{"formula": "Ge1 Hf2 O8 Si1", "sg": "I-4, no. 82", "xc": "GGA-PBEsol", "remark": "doubtful", "hole eff. mass (directional harmonic avg.) [m₀]": 1.428}
{"formula": "Ga1 Sb2", "sg": "Pa-3, no. 205", "xc": "GGA-PBE", "remark": "doubtful", "density of states within about 0.4 eV of the Fermi energy [states/eV per atom]": 0.608}
{"formula": "Au1 Cu1 Mg2 Si2", "sg": "F222, no. 22", "xc": "AM05", "density of states within about 0.2 eV of the Fermi energy [states/eV per atom]": 0.375}
{"formula": "WMoS4", "case": "sheet", "xc": "GGA-PBE", "E_vac − E_CBM [eV]": 4.1}